[r2SCAN] Pd3Au2In2 in R-3m, neutral Pd vacancy (14-fold site), 28-atom cell: mean outward relaxation of the nearest neighbours around the defect = -0.023 angstrom, maximum host-atom displacement Δr_max = 0.125 angstrom
[r2SCAN] tetragonal TiCu4Te4 in I-42m, No. 121, neutral titanium vacancy defect (VTi), 36-atom cell: mean outward relaxation of the nearest neighbours around the defect = -0.034 angstrom, maximum host-atom displacement Δr_max = 0.148 angstrom
[r2SCAN] monoclinic Ti3Pb2BaO9 in Pm, No. 6, neutral barium antisite on the lead site (BaPb) (site 1 of 2), 30-atom cell: mean outward relaxation of the nearest neighbours around the defect = 0.026 angstrom, maximum host-atom displacement Δr_max = 0.048 angstrom
[r2SCAN] rhombohedral In2ScNaCl6 in R3, No. 146, neutral indium vacancy defect (VIn) (site 1 of 2), 30-atom cell: mean outward relaxation of the nearest neighbours around the defect = 0.020 angstrom, maximum host-atom displacement Δr_max = 0.702 angstrom
[r2SCAN] Zr3GaO in Cmcm, neutral O vacancy, 30-atom cell: mean outward relaxation of the nearest neighbours around the defect = 0.026 angstrom, maximum host-atom displacement Δr_max = 0.140 angstrom
[r2SCAN] Mg3IrZn8 in P3m1, neutral Zn vacancy (site 3 of 4), 36-atom cell: mean outward relaxation of the nearest neighbours around the defect = -0.068 angstrom, maximum host-atom displacement Δr_max = 0.514 angstrom
[r2SCAN] monoclinic Al8HfSc3 in Cm, No. 8, neutral aluminum vacancy defect (VAl) (site 2 of 4), 36-atom cell: mean outward relaxation of the nearest neighbours around the defect = -0.080 angstrom, maximum host-atom displacement Δr_max = 0.089 angstrom
[r2SCAN] tetragonal Al3Pt2Ir in I4/mmm, No. 139, neutral iridium antisite on the platinum site (IrPt) (next to 8 Al and 4 Ir), 24-atom cell: mean outward relaxation of the nearest neighbours around the defect = -0.028 angstrom, maximum host-atom displacement Δr_max = 0.064 angstrom
[r2SCAN] Ca3Pt4Ga4 in I-42m, neutral Ca vacancy (site 1 of 2), 33-atom cell: mean outward relaxation of the nearest neighbours around the defect = -0.086 angstrom, maximum host-atom displacement Δr_max = 0.242 angstrom
[r2SCAN] tetragonal ordered Cs1.5Rb0.5Te in P-4m2, No. 115, neutral tellurium vacancy defect (VTe), 24-atom cell: mean outward relaxation of the nearest neighbours around the defect = 0.095 angstrom, maximum host-atom displacement Δr_max = 0.198 angstrom
[HSE06+D3] trigonal Pt2SnS4Se2 in P3m1, No. 156, neutral selenium antisite on the tin site (SeSn), 36-atom cell: mean outward relaxation of the nearest neighbours around the defect = -0.023 angstrom, maximum host-atom displacement Δr_max = 0.063 angstrom
[r2SCAN] Sc2SbTe in R-3m, neutral Sc vacancy, 28-atom cell: mean outward relaxation of the nearest neighbours around the defect = -0.013 angstrom, maximum host-atom displacement Δr_max = 0.049 angstrom